rev-vdW-DF2 gives an ultrathin sheet of O3 Pb1 Se1 [P21/m, #11] (2 layers) an electron affinity of 2.90 eV.
HSE06@PBE gives Al2 O3 [R3m, #160] a calculated direct gap E_g,dir of 5.707 eV. Measurements on Al2 O3 (α, R-3c) find a band gap of 8.8 eV (direct).
GGA-PBEsol gives the point defect V_Sr^× in Cd2 P1 Sb1 Sr1 [P3m1, #156] (30-atom cell, from the pure elements) an E_f of 3.65 eV.
GGA-PBE gives the (110) surface of bcc Fe [Im-3m] (17.7 Å film) a magnetization M of 2.23 μB per atom.
GGA-PBEsol predicts that alpha-LiH2N [I-4] has a calculated largest eigenvalue gap in the neighborhood of the Fermi level of 3.263 eV and a calculated HOMO-LUMO energy gap ΔE_HL of 3.263 eV.
r²SCAN+D4 predicts that MgCdS2 [R3m] has a calculated direct gap E_g,dir of 2.419 eV.
PW91 gives MoP [P-6m2] an electronic density of states near the Fermi level (within about 0.2 eV) of 0.406 states/eV per atom and a mean magnitude of the group velocity on the Fermi surface of 6.001 10⁵ m/s.
LAK gives the point defect V_Mo^× in C5 Mo1 Si4 [P3m1, #156] (40-atom cell) (remark: doubtful: the average over energy may be far from the value at the Fermi level itself, and can even change the other way) an electronic density of states near the Fermi level (within about 0.4 eV) of 0.156 states/eV per atom.
LDA predicts that the point defect Sr_Ba in scheelite-type BaWO4 [I41/a, #88] (1 in 4) (remark: doubtful: it includes the strain energy of another functional's geometry) has a substitution energy of -0.10 eV.
LDA predicts that an ultrathin sheet of Ag1 Bi1 P2 Se6 [R-3, #148] (3 layers) (remark: doubtful) has an ionization potential (IP) of 5.78 eV.
r²SCAN gives S substituting for F in alpha-KHF2 [I4/mcm] (1 in 16) an a-axis lattice constant of 5.706 Å, a c-axis length of 6.899 Å, an average nearest-neighbor distance at the doped site of 1.585 Å and a change in average atomic volume of 5.879 %.
GGA-PBE gives the point defect Sn_In in Al2 As1 In1 P2 [Imm2, #44] (1 in 5) (remark: doubtful: it includes the strain energy of another functional's geometry) a substitution energy of 1.16 eV.
GGA-PBEsol predicts that the point defect Mg_i^× in wurtzite MgSe (36-atom cell) has a max. displacement of host atoms of 0.241 Å.
GGA-PBE predicts that the point defect Si_N (next to 4 Al and 2 Sc) in Al2 N5 Sc3 [C2/m, #12] (1 in 15) (remark: doubtful: it includes the strain energy of another functional's geometry) has a substitution energy of 7.40 eV.
r²SCAN predicts that the point defect V_S^× (site 2 of 2) in S2 Se1 Zn3 [P21, #4] (24-atom cell, from the pure elements) has an E_f of 4.01 eV.
r²SCAN gives ZrTiGe2Si2 [F222] an electronic density of states near the Fermi level (within about 0.2 eV) of 0.339 states/eV per atom.
BLYP predicts that a (010) slab of monoclinic Ga2Se3 (18.0 Å film) has an ionization potential (IP) of 5.22 eV.
GGA-PBE predicts that the point defect Hg_Te^× (next to 4 Zn) in Hg1 Se1 Te2 Zn2 [P3m1, #156] (24-atom cell, from the pure elements) (remark: doubtful: it includes the strain energy of another functional's geometry) has an E_f of 2.33 eV.
HSE06@PBE predicts that a (100) slab of O2 Zr1 [P42/nmc, #137] (21.7 Å film) has an ionization potential (IP) of 7.12 eV.
GGA-PBE gives Li2 Nb1 O6 Ta1 [R3, #146] a calculated bandgap of 4.10 eV.
GGA-PBEsol predicts that a (110) slab of fluorite-type PtAl2 (10.4 Å film) has an electronic density of states near the Fermi level (within about 0.2 eV) of 0.452 states/eV per atom.
PBE+D3 predicts that a (11-20) slab of Hg1 Mg1 Se2 [P3m1, #156] (6.4 Å film) has an ionization potential (IP) of 5.69 eV.
GGA-PBE predicts that a sheet of Ga4TeSeS2 has a harmonic average of the effective mass of holes over crystal directions of 0.209 mₑ.
TPSS gives HfSn2GeO8 [Immm] (remark: doubtful: it includes the strain energy of another functional's geometry) an E_f of -2.17 eV atom⁻¹.
GGA-PBE gives Al8 In3 Pb1 [P-3m1, #164] a calculated bandgap of 0.00 eV.
PBEsol+D3(BJ) gives a (11-20) slab of Bi1 F4 Na1 [R-3m, #166] (6.2 Å film) an ionization potential (IP) of 6.23 eV.
GGA-PBE gives a (100) slab of Au9 Hg1 Sn2 [C2, #5] (8.7 Å film) a mean distance to the closest neighbouring atom of 2.804 Å, a film thickness (nucleus to nucleus) of 8.091 Å and a minimum atomic pair distance r_min of 2.729 Å.
r²SCAN predicts that Pt1 Te1 [P63/mmc, #194] (remark: doubtful: it includes the strain energy of another functional's geometry) has an E_f of -0.18 eV atom⁻¹.
r²SCAN predicts that a (010) slab of Mg1 O2 Zn1 [Pmc21, #26] (16.8 Å film) has an ionization potential (IP) of 5.17 eV.
GGA-PBEsol predicts that the point defect V_Y^× (site 2 of 2) in Al1 N5 Sc2 Y2 [R3m, #160] (30-atom cell) (remark: doubtful: the moment doesn't fit the electron count, so bands are partly filled on this k-mesh) has a total magnetization of the cell of 0.505 Bohr magnetons and a maximum local spin moment of 0.060 Bohr magnetons.
PET-MAD-S 1.6 (machine-learned potential) gives a (100) slab of La1 O8 V2 Y1 [I-4m2, #119] (10.9 Å film) a surface formation energy of 0.55 J/m2.
optB88-vdW predicts that the (11-20) surface of In2PAs [P3m1] (6.3 Å film) has an ionization potential (IP) of 5.36 eV.